Computed values

| compound | symmetry | system | method | result |
|---|---|---|---|---|
| orthorhombic Ge2Ni2Si2TiV | Fmmm, no. 69 | - | AM05 | electronic DOS in a window of about ±0.4 eV centered on the Fermi energy 0.635 states/eV per atom |
| ZrTe2S | P21/m | - | r2SCAN+D3(BJ) | electronic DOS in a window of about ±0.4 eV centered on the Fermi energy 0.207 states/eV per atom; enthalpy of mixing ΔH_mix from the P21/m end members ZrS3 and ZrTe3 43.82 meV per atom |
| cotunnite HfO2 | Pnma, no. 62 | phosphorus substitutional on oxygen (3-fold site), site fraction 1/16 | r2SCAN+D3(BJ)-ATM | net spin magnetic moment per cell 1 Bohr magnetons; max. atomic spin moment ms 0.432 Bohr magnetons |
| rhombohedral BiBr6KNa2 | R3, no. 146 | neutral sodium vacancy (site 2 of 2), 30-atom supercell, referenced to the pure elements | DFT (r2SCAN) | energy of formation 4.50 eV |